DFT results

At the DFT-PBE level, PdNiGe2 in Pmn21, no. 31 shows a heat of formation of -0.35 eV per atom.
According to DFT-PBE, the neutral V_N defect (site 5 of 6) in Al4GaInN6 in Cm, no. 8 (periodic cell with 36 atoms) (remark: doubtful: the moment doesn't fit the electron count, so bands are partly filled on this k-mesh) has a M_tot per cell of 0.685 Bohr magnetons and a maximum atom-resolved spin moment of 0.044 Bohr magnetons.
At the DFT-PBEsol level, Al2Ni in P-3m1, no. 164 shows a unit-cell parameter a of 2.781 Å and a c of 6.052 Å.
According to DFT-PBEsol, TiZrO4 in Pmma, no. 51 has a unit-cell parameter a of 3.893 Å, a lattice constant b of 3.879 Å, a c of 10.15 Å, a mass per unit volume of 4.401 g cm⁻³, an average nearest-neighbor distance of 1.982 Å and a min. internuclear distance of 1.938 Å. Experimentally, TiZrO4 (orthorhombic, Pbcn) has a density of 5.15 g/cm³ (theoretical density from unit cell).
At the rev-vdW-DF2 level, Sb substituting for Te (site 1 of 2) in W2SSeTe2 in P3m1 (1 in 8) shows a substitutional energy of 0.95 eV.
At the DFT-PBE level, HfNiAl in P-62m shows a calculated bandgap of 0.00 eV.
At the DFT-PBEsol level, the Pb_Sb defect (next to 2 Se and 4 Te) in SnGeSb2Se2Te3 in Cm, no. 8 (12.5% Pb-doped) shows a unit-cell parameter a of 13.36 Å, a lattice constant b of 5.907 Å, a c of 9.282 Å, a mean dopant–neighbour distance over the 6 closest atoms of 3.048 Å and a lattice volume change on a per-atom basis of 0.038 %.
According to PET-MAD-S 1.6 (machine-learned potential), Ga3P2As in Cmc21, no. 36 has a heat of formation of -0.48 eV per atom.
According to PW91, Ti3CN2 in P21/m, no. 11 has a heat of formation of -1.69 eV per atom.
At the DFT (LDA) level, Cr substituting for Cd in CdO in Fm-3m (1 in 16) shows a unit-cell parameter a of 4.625 Å, a mean dopant–neighbour distance over the 6 closest atoms of 2.026 Å and a lattice volume change on a per-atom basis of -1.000 %.
At the PET-MAD-S 1.6 (machine-learned potential) level, Ga3AsSb2 (100) in Imm2, no. 44 (4.2 Å thick film) shows a γ_surf of 0.48 J m-2.
At the DFT-PBE level, ReSTe (001) in F-43m, no. 216 (15.1 Å thick film) shows a workfunction of 4.69 eV.
At the r2SCAN+D3(BJ)-ATM level, the neutral H_i defect in trigonal Se in P3221, no. 154 (periodic cell with 27 atoms) (remark: doubtful: it relaxed to a cell whose proportions differ from the given one's by over 8%) shows a calculated HOMO-LUMO gap of 0.000 eV.
According to DFT-PBEsol, GeSn3Si2N8 in Pm has a mixing energy relative to GeSi5N8 and GeSn5N8 in the Pm structure of 67.39 meV per atom.
According to DFT (LDA), SnTiPb2O6 (010) in Amm2, no. 38 (16.0 Å thick film) has an electron affinity of 3.74 eV.
At the DFT-r2SCAN level, BaNaP (10-10) in P-62m, no. 189 (13.6 Å thick film) shows a calculated direct gap Eg,dir of 0.883 eV.